DFT results

When the (110) face of ceria (CeO2) (Fm-3m) (slab thickness = 9.5 Å) is calculated with PBEsol, the specific surface energy is 1.17 J m-2. When CeO2 (Fm-3m) is measured, the mean surface energy is 0.86 J/m² (surface enthalpy, hydrated surface, averaged over facets, calorimetry on nanoparticles). We ran HISS on Ca2CrPO7 (Cm) and found that its calculated electronic gap between occupied and empty levels is 3.360 eV and its largest local spin magnetic moment μ_spin is 0.850 Bohr magnetons. When the (001) surface of CaIn3Bi2 (C2/c) (17.9 Å film) is calculated with PBEsol (remark: doubtful: the cells may differ in a second way, such as a distortion that only some of them made, so their differences needn't come from the stated change), the specific surface energy is 0.49 J m-2. When strontium gallium sulfide (SrGa2S4) (I422) is calculated with DD-r2SCANH, the calculated Eg is 4.42 eV. Experimentally, SrGa2S4 (orthorhombic, Fddd) has a band gap of 4.4 eV. We ran r2SCAN on Pt2Cu3Al4 intermetallic (P2/m) and found that its a-axis length is 5.075 Å, its b-axis lattice constant is 4.065 Å and its unit-cell parameter c is 6.812 Å. We ran r2SCAN on the La2O5Te2Zr2(101) surface (I4/mmm) (slab thickness = 8.1 Å) and found that its electron affinity is 1.85 eV. When beta-KP2SbSe6 is calculated with r2SCAN, the a-axis length is 6.968 Å, the b-axis lattice constant is 8.188 Å and the unit-cell parameter c is 10.14 Å. We ran r2SCAN+rVV10 on the Si_Al defect in AlCu2Mn Heusler alloy (25% Si substitution) (remark: doubtful) and found that its spin polarisation of the electronic states near the Fermi level is -4.57 %. When an isolated sheet of magnesium tungsten oxide (MgWO4) (C2/c) (1 monolayer) is calculated with HSE06+D3, the ionization energy is 9.54 eV. When the (11-20) surface of Ba2NH (P-3m1) (7.7 Å film) is calculated with r2SCAN, the ionization energy is 1.52 eV. We ran PBEsol on CaYTeSe (R3m) and found that its V/N is 26.4 Å³/atom. When xifengite (Fe5Si3) is calculated with vdW-DF-cx, the N(E) within ~0.4 eV of EF is 0.917 states/eV per atom, the spin polarisation of the electronic states near the Fermi level is -42.49 % and the largest local spin magnetic moment μ_spin is 1.826 Bohr magnetons. In the lab, it shows an ordered moment of 1.05 μB (D8_8 (Mn5Si3 type), for Fe, 0 K, 4d site). When the P_Si defect (site 3 of 5) in CGe2Si9 (Cm) (site fraction 1/36) is calculated with r2SCAN, the a-axis length is 6.473 Å, the b-axis lattice constant is 11.24 Å, the unit-cell parameter c is 6.464 Å, the mean dopant–neighbour distance over the 4 closest atoms is 2.327 Å and the relative change in volume per atom is -0.608 %. We ran SG4 on a neutral Si interstitial in BaSi2 (P4332) (24-atom cell, Si-rich) and found that its energy of formation is 2.40 eV. We ran PBEsol on Pb5SnS6 (P2/m) and found that its formation energy is -0.54 eV per atom. When the Cu_Ru defect in Ru3Ir intermetallic (P63/mmc) (site fraction 1/18) is calculated with PBEsol, the N(E) within ~0.4 eV of EF is 0.862 states/eV per atom. We ran PBEsol on Zr5Ni3 intermetallic (P-4m2) and found that its calculated Eg is 0.00 eV. When BrH4P (P4/nmm) is calculated with GLLB-SC, the calculated minimum vertical band gap is 7.279 eV. We ran MS-B86bl on the (101) face of hafnium copper germanide (HfCuGe2) (P4/nmm) (slab thickness = 3.5 Å) and found that its E_vac − EF is 4.25 eV. We ran PET-OMat-S (machine-learned potential) on Ta3FeCo7Sn intermetallic (R3m) and found that its Voigt–Reuss–Hill shear modulus is 80.01 GPa, its E_Hill is 210.1 GPa, its C11 is 301.5 GPa, its C12 is 112.0 GPa, its C13 is 132.6 GPa and its C33 is 331.2 GPa. When the neutral In_i defect in Ag5ZnIn intermetallic (P4/mmm) (28-atom supercell, referenced to the pure elements) is calculated with r2SCAN+SOC (remark: doubtful: it includes the strain energy of another functional's geometry), the energy of formation is -0.67 eV. We ran vdW-DF on the Cl_O defect in potassium iridium oxide (K4IrO4) (C2/m) (site fraction 1/16) and found that its calculated width of the largest electronic gap close to EF is 0.202 eV and its calculated electronic gap between occupied and empty levels is 0.202 eV. When Cu2GeTe4Zn (I-4) is calculated with PBEsol, the formation energy is -0.14 eV per atom. When the neutral V_Ga defect (next to 4 As) in AsGa2InN2 (P3m1) (calculated in a cell of 48 atoms) is calculated with r2SCAN, the calculated electronic gap between occupied and empty levels is 0.000 eV.